Simulation summary

[CCSD(T) with measured sublimation enthalpies] reaction Ru(CH2CHCH2)2(cod)(g) + 3/2 CH3OH(g) → Ru(s) + 14/3 CH3CHCH2(g) + 3/2 CO(g), cod: 1,5-cyclooctadiene: heat of reaction at 298 K (ΔH) = 0.20 eV
[RPBE//rev-vdW-DF2] CH3 adsorbed on Si-terminated IrSi(011) (axes b < a < c) precovered with 3.2 (Cp) per nm², 1.57 nm² cell (remark: the same calculation in rev-vdW-DF2 missed its lab check on clean surfaces; the clean surface's cell may differ in width): ΔΔE_ads vs. clean surface (positive = weaker binding) = 0.53 eV
[r²SCAN-D4//ωB97X-D3(BJ)] the gas-phase dissociative electron attachment e⁻ + ReF3 → ReF2⁻ + F (remark: not checked against measurements): thermochemical threshold at 0 K = 3.27 eV
[r²SCAN on r²SCAN+rVV10 geometries] hydroxylated α-Al₂O₃(0001) (15.3 bridging OH/nm²), surface O atom (bonded to H and Al, and to Si of the adsorbate; donating 2 H bonds to O; 0.3 Å above the adsorbate-free surface's top heavy atom) beside intact adsorbed SiH2I2, coverage 0.73 per nm²: ground-state partial charge on O from Bader analysis = -1.56 e, final-state partial charge on O from Bader analysis, including the charge of the core hole = -0.98 e
[HSE06 hybrid DFT] beta-Ga2O3 (space group C2/m), Cu on Ga's site, on the Ga site with 6 O neighbours at a mean 2.00 Å, net spin 2 μB at charge 0 and 1 μB at charge -1: mass-weighted displacement ΔQ between charge states 0 and -1 = 1.78 amu^½ Å, ΔR_max between charge states 0 and -1 = 0.18 angstrom
[PBEsol (partly with r²SCAN force constants) + T-matrix and Boltzmann transport] cubic diamond (C), substitutional H, charge -1, 2 unpaired electrons, H relaxed off the site, no free-carrier scattering (remark: the same calculation in r2SCAN missed its lab check on dopants that give free carriers; leaves out scattering by the defect's spin or reorientation; from a small supercell, whose images affect the defect strongly): defect density required to reduce the lattice thermal conductivity by 10% at 300 K = 2.9e+18 cm⁻³, defect density required to reduce the lattice thermal conductivity by 50% at 300 K = 4.1e+19 cm⁻³
[harmonic transition-state theory on optB88-vdW//rev-vdW-DF2] reaction Ir(EtCp)(cod)* → Ir(cyclo[CCH2CH2CHCHCH2CH2CH])(EtCp)* + H* on Ir(111) precovered with 1.2 (EtCp) per nm², 1.61 nm² cell, cod: 1,5-cyclooctadiene (remark: the same calculation in rev-vdW-DF2 missed its lab check on clean surfaces' barriers; any barrier to entering the layer is left out; may be too fast, as any rise to the separated fragments isn't counted): log10 of the reactive sticking coefficient at 300 °C, neglecting site blocking by the layer = 0.0
[vdW-DF2] Ti(OiPr)4 adsorbed on bare cubic TaN(100), distorted, coverage 0.65 per nm², intact (remark: the thin slab distorts; the surface is metastable, as it has a lower form): shortest Ti-N bond length between adsorbate and surface = 2.04 angstrom
[rev-vdW-DF2] reaction Ti(cyclo[CCHCHCHCH])(Cp)* → Ti(Cp)* + cyclo[CCHCHCHCH]* on Si-terminated C49-TiSi2(021) (axes a < c < b) (remark: this method puts whole depositions too far uphill): energy of reaction with all species adsorbed separately = 0.23 eV
[LAK on r²SCAN geometries] amorphous In-Ga-Zn oxide (In:Ga:Zn = 1:3:2), O atom (neighbours Ga at 1.85 Å (which has 4 O), Zn at 1.99 Å (4 O), In at 2.10 Å (5 O); 2.66 Å from the defect) at an O vacancy (charge 0; the missing O was bonded to 1 In, 1 Ga and 2 Zn; nearest metals Ga at 1.5 Å, Zn at 1.5 Å, Zn at 2.3 Å, In at 2.7 Å and Ga at 3.4 Å) (remark: such values missed their lab check; a learned potential made the glass): NQCC C_Q for ¹⁷O = 5.21 MHz, EFG asymmetry parameter η = 0.56
[r2SCAN meta-GGA] InGaZnO₄ (amorphous, low density, 4.75 g/cm³), O atom (bonded to 2 In and 1 Zn; 3.20 Å from the defect) at an O vacancy holding one H (charge -1; as H on metal; the missing O was bonded to 2 In and 1 Ga; nearest metals Ga at 1.9 Å, In at 2.0 Å, In at 3.1 Å, Zn at 3.1 Å and In at 3.8 Å) (remark: not checked against measurements; a learned potential made the glass; it may ionize in a larger cell; metals trap two of the electrons, and in HSE06 such forms are almost never as stable as charge +1; without the cell's charged background, about 0.2 eV higher per unit of positive charge; with the core hole its sign may differ): initial-state contribution to the O 1s binding energy shift from the average over O atoms in the defect-free film = -0.13 eV, O 1s binding energy shift without final-state effects, relative to the same atom in the absence of the defect = 0.25 eV
[HSE06 hybrid DFT] monoclinic HfO2 (space group P21/c), Sn on Hf's site next to interstitial H, charge 0, spin 1/2, about C1 symmetry, nucleus: O with 3 Hf at 2.12 to 2.22 Å and 1 Sn at 2.34 Å, 2.34 Å from the atom with the most spin (remark: this charge is never the stable one): Np↑ − Np↓ in the atom's PAW sphere = 0.039 electrons
[r2SCAN meta-GGA] c-In₂O₃, S on the O site, neutral: S displacement from the ideal lattice site = 0.23 angstrom
[r2SCAN meta-GGA] Nb-terminated A15 Nb3Al(110) with a flat, clean surface, cut with its top layer 0.92 Å above the next (Al) layer, primitive surface cell: Δd12/d12 = -14.9 %
[scalar-relativistic MP2] two-atom system of uncharged He and Hf in free space, lowest electronic state found, classical scattering by the repulsive part of the potential, by centre-of-mass energy (remark: not checked against measurements): diffusion cross-section Q⁽¹⁾ at E = 100 eV = 1.71 Å², diffusion cross-section Q⁽¹⁾ at E = 300 eV = 0.883 Å², diffusion cross-section Q⁽¹⁾ at E = 1000 eV = 0.380 Å², diffusion cross-section Q⁽¹⁾ at E = 3000 eV = 0.154 Å²
[rev-vdW-DF2] Sn in place of one Ta atom 2.2 Å below the Ta(110) surface: height of the tin atom over the uppermost atoms of the pristine surface = -2.28 angstrom, off-site displacement of Sn = 0.04 angstrom, Sn–Ta NN distance = 2.91 angstrom, Bader charge on Sn = -0.58 e, maximum displacement of the host atoms = 0.10 angstrom
[rev-vdW-DF2] the reaction SiH3OC(CH3)(CHC(CH3)(O))* → acac* + SiH3* on Rh(211), acac: acetylacetonate (remark: this method missed its lab check; the path may rise further; it probably has a faster way to split; only an estimate, as no saddle converged; further bonds break past the saddle): Ea,app (from the gas-phase reactant) = -2.23 eV
[r²SCAN-D4//ωB97X-D3(BJ)] gas-phase dissociative electron attachment e⁻ + RuCpMe → RuCp + CH3⁻ (remark: not checked against measurements): thermochemical threshold at 0 K = 3.03 eV
[transition-state theory on rev-vdW-DF2//r²SCAN+rVV10] bare Ge(001)-2×1 surface, reaction Si2H6(g) → Si2H5* + H* (dissociative adsorption; Si2H5 goes to the Ge atom and H to the Si atom) at the two atoms of one dimer (bare Ge and bare Si), 2.56 nm² cell (remark: r2SCAN+rVV10 missed its lab check on barriers): base-10 logarithm of the per-site rate (s⁻¹, per free site) of barrier crossing from the gas at 1 Torr and 300 °C = 1.8, base-10 logarithm of the per-site rate (s⁻¹, per free site) of barrier crossing from the gas at 1 Torr and 400 °C = 1.8, base-10 logarithm of the per-site rate (s⁻¹, per free site) of barrier crossing from the gas at 1 Torr and 500 °C = 1.8, log₁₀ of the first-order rate constant for reaction from the adsorbed state, in s⁻¹, at 300 °C = 8.7, log₁₀ of the first-order rate constant for reaction from the adsorbed state, in s⁻¹, at 400 °C = 9.2, log₁₀ of the first-order rate constant for reaction from the adsorbed state, in s⁻¹, at 500 °C = 9.6
[PBEsol on HSE06 geometries] amorphous Al2O3 on amorphous SiO2, interstitial H (charge -1; 0.5 Å into the amorphous Al2O3 from the interface; nearest its centre are H at 0.0 Å, Al at 1.6 Å and Al at 2.3 Å) in a stack (remark: atoms' shifts narrowly missed their lab check; one small model of the interface; includes a wider rearrangement of the stack): initial-state Al 2p binding energy shift due to the defect, for a single atom 1.6 Å from the defect centre = -0.71 eV, initial-state Al 2p binding energy shift due to the defect, for a single atom 2.3 Å from the defect centre = -0.52 eV, initial-state O 1s binding energy shift due to the defect, for a single atom 2.3 Å from the defect centre = -0.86 eV, initial-state Al 2p binding energy shift due to the defect, for a single atom 2.4 Å from the defect centre = -0.30 eV, initial-state O 1s binding energy shift due to the defect, for a single atom 2.4 Å from the defect centre = -1.13 eV, defect-induced ΔEB(O 1s) (initial state, one atom 2.5 Å from the defect center, lower of 2 distinct values there) = -0.13 eV
[HSE06 on r²SCAN+rVV10 geometries] V-doped polar orthorhombic (Pca2_1) Hf₀.₅Zr₀.₅O₂ with V on 12.5% of the cation sites and compensating vacancies on 3.12% of the cation sites, stress-free, one quasi-random Zr14Hf13V4O64 cell, lowest unconstrained path found for polarization reversal in 32 formula units (remark: not checked against measurements): activation barrier for ferroelectric switching = 35.2 meV per formula unit
[transition-state theory on r²SCAN+rVV10] a-Ta₂O₅ with an OH site density of 4.7 sites/nm², reaction C4H9S* → C4H8 + S* + H* at a full inhibitor layer of butanethiol (bound by BuSH + OH* → C4H9S* + H2O; 3.1 per nm²), 1.27 nm² cell (remark: this method missed its lab check on layers' densities and losses; one patch of a glass that a learned potential made; the slab has a lower form): lg(r_net / s⁻¹) per site, competing pathways excluded, T = 150 °C = -8.2, lg(r_net / s⁻¹) per site, competing pathways excluded, T = 250 °C = -4.2, lg(r_net / s⁻¹) per site, competing pathways excluded, T = 350 °C = -1.4, lg(r_net / s⁻¹) per site, competing pathways excluded, T = 450 °C = 0.6
[TASK] Si3≡Si• center with its central Si replaced by N near the interface between HfO₂ and Si(001), 0.7 Å into the Si from interface 2, the lower (001) face of Si against HfO2 (remark: one site in one model; a metastable level in HSE06; its depth differs with its charge; the same calculation in HSE06 missed its lab check): thermodynamic charge-state transition energy (-1/-2) from the top of the silicon valence band = 0.63 eV
[r2SCAN meta-GGA] amorphous In-Ga-Zn oxide (In:Ga:Zn = 1:1:2), O atom (bonded to 1 In and 3 Zn; 3.13 Å from the defect) at an O vacancy holding one H (charge +1; as H on metal; the missing O was bonded to 1 In, 1 Ga and 2 Zn; nearest metals Zn at 1.9 Å, Zn at 1.9 Å, In at 2.3 Å, Ga at 2.9 Å and Ga at 3.6 Å) (remark: such values missed their lab check; a learned potential made the glass): NQCC C_Q for ¹⁷O = 2.21 MHz, EFG asymmetry parameter η = 0.54